With DFT (r2SCAN), we obtain for orthorhombic Al2CuPd6 (Fmmm) a lattice constant a of 4.073 Å, a lattice constant b of 10.22 Å, a lattice constant c of 12.20 Å, a density of 9.886 g/cm³, a mean distance to the nearest neighbour of 2.543 Å and a shortest distance between two atoms of 2.520 Å.
With DFT (r2SCAN), we obtain for a 2D form of rhombohedral Mn3RhTe8 (R-3m) (1-layer) (remark: doubtful: it includes the strain energy of another functional's geometry) a formation energy of -0.4 eV per atom.
With MS-B86bl, we obtain for the (001) surface of K4InBr5 (I4/m) (9.8 Å film) an electron affinity of 1.5 eV.
With DFT (r2SCAN), we obtain for monoclinic HfO2 (P21/c) a theoretical widest gap near the Fermi level of 4.593 eV and a theoretical gap between filled and empty levels of 4.593 eV. In experiments on it, the band gap is 5.8 eV (monoclinic).
Calculations on Pd2Sn (P-62m) with BEEF-vdW (remark: doubtful) yield a density of states within about 0.2 eV of the Fermi level of 0.290 states/eV per atom.
With DFT (r2SCAN), we obtain for ZrCoBC (P4/nmm) a lattice constant a of 3.374 Å, a lattice constant c of 7.405 Å, a density of 6.816 g/cm³, a mean distance to the nearest neighbour of 1.841 Å and a shortest distance between two atoms of 1.564 Å.
With hybrid DFT (HSE06), we obtain for a (100)-oriented slab of V3C (thickness ~8 Å, Nb replacing the outermost V atoms) a density of states within about 0.2 eV of the Fermi level of 0.442 states/eV per atom.
Calculations on the point defect Zn_Co in rhombohedral AlCoLa2O6 (R-3) (1 of 4 replaced) with DFT (r2SCAN) yield a net spin moment of the cell of 13 μB and a largest spin moment on one atom of 3.125 μB.
With DFT-PBEsol, we obtain for the neutral point defect V_Ca in tetragonal AgNiCa2C (P4/mmm) (supercell of 30 atoms) a density of states within about 0.4 eV of the Fermi level of 0.386 states/eV per atom.
With r2SCAN+D3(BJ), we obtain for orthorhombic In4Cu4Se5S3 (Imm2) (remark: doubtful: it includes the strain energy of another functional's geometry) a formation energy of -0.6 eV per atom.
Calculations on In substituting for Tl in Li2AgTlCl6 (R3) (1 in 4) with HISS+SOC yield a theoretical gap between filled and empty levels of 3.383 eV.
Calculations on a neutral He interstitial in LiTl2FeF6 (Fm-3m) (30-atom cell) with DFT (r2SCAN) yield a net spin moment of the cell of 15 μB and a largest spin moment on one atom of 4.161 μB.
Calculations on the (10-10) surface of Pd3In (P63/mmc) (9.8 Å film) with HSE12 (remark: doubtful) yield a density of states within about 0.2 eV of the Fermi level of 0.231 states/eV per atom.
With hybrid DFT (HSE06), we obtain for the (100) surface plane of tetragonal AuNb2 (P4/nmm) (film 8.4 angstroms in thickness) a work function of 3.7 eV.
With r2SCAN+SOC, we obtain for the (101) surface plane of tetragonal MgIn2Se4 (magnesium indium selenide) (I-42m) (film 20.7 angstroms in thickness) an ionization energy of 6.2 eV.
With hybrid DFT (HSE06), we obtain for the (100) surface plane of tetragonal ordered In0.8Al0.2Sb (I-4m2) (film 4.6 angstroms in thickness) a surface energy of 0.4 J/m².